{"compound": "Sc3AlC4", "space_group": "Immm", "method": "r2SCAN meta-GGA", "V/N [A^3/atom]": 11.6}